Computed values

compound & case & theory & result \\
\hline
gaseous SeF & name: selenium monofluoride & ωB97M-V without VV10//ωB97X-D3(BJ) & dipole moment μ 1.53 D \\
gaseous GeMe3(StBu) & - & PBE0-D3(BJ) & μ 1.77 D; E(HOMO) -6.34 eV; theoretical HOMO–LUMO gap 6.03 eV; vibrational zero-point energy 614.5 kJ/mol; standard entropy S° at 298 K 503 J/(mol K); harmonic frequency of the mode with the highest IR intensity 843 cm⁻¹ \\
gaseous IrF(CO)2 & name: dicarbonylfluoroiridium & ωB97M-V without VV10//ωB97X-D3(BJ) & dipole moment μ 1.63 D \\
gaseous WHCl5 & name: pentachlorohydridotungsten & ωB97M-V without VV10//ωB97X-D3(BJ) & dipole moment μ 0.89 D \\
gaseous Ta(NMe2)5 & - & PBE0-D3(BJ) & μ 0.72 D; E(HOMO) -5.47 eV; theoretical HOMO–LUMO gap 5.19 eV; vibrational zero-point energy 1076.7 kJ/mol; standard entropy S° at 298 K 671 J/(mol K); harmonic frequency of the mode with the highest IR intensity 2969 cm⁻¹ \\
gaseous AsH2(NCO) & - & PBE0-D3(BJ) & μ 2.78 D; E(HOMO) -7.80 eV; theoretical HOMO–LUMO gap 6.74 eV; vibrational zero-point energy 76.3 kJ/mol; standard entropy S° at 298 K 309 J/(mol K); harmonic frequency of the mode with the highest IR intensity 2354 cm⁻¹ \\
isolated neutral K–Ba atom pair & lowest electronic state found, positive if the Ba end is positive & scalar-relativistic r2SCAN & dipole moment function μ(R) at R = 3.25 Å -2.27 D; dipole moment function μ(R) at R = 3.5 Å -2.62 D; dipole moment function μ(R) at R = 3.75 Å -1.07 D \\
gaseous WBr3 & - & PBE0-D3(BJ) & μ 0.00 D; E(HOMO) -6.51 eV; theoretical HOMO–LUMO gap 3.42 eV; vibrational zero-point energy 6.1 kJ/mol; standard entropy S° at 298 K 377 J/(mol K); harmonic frequency of the mode with the highest IR intensity 295 cm⁻¹ \\
gaseous ZrMe4 & name: tetramethylzirconium & ωB97M-V without VV10//ωB97X-D3(BJ) & dipole moment μ 0.00 D \\
gaseous Rh(acac)(C2H4)2 & from the crystal with space group Pnma, 4 formula units per primitive cell & rev-vdW-DF2 & μ 2.07 D; lowest ω_harm 44 cm⁻¹; ⟨Rh–O⟩ 2.040 angstrom; ⟨Rh–C⟩ 2.115 angstrom \\
gaseous (CH2SiH2)3 & name: 1,3,5-trisilacyclohexane & ωB97M-V without VV10//ωB97X-D3(BJ) & dipole moment μ 1.31 D; orientationally averaged static electronic polarizability 16.6 Å^3 \\
gaseous Er(C11H20NO2)3 (C11H20NO2 has SMILES COCCN=C(C)C=C([O-])C(C)(C)C) & from the crystal with space group P-1, 2 formula units per primitive cell & rev-vdW-DF2 & μ 2.90 D; ⟨Er–O⟩ 2.274 angstrom; ⟨Er–N⟩ 2.454 angstrom \\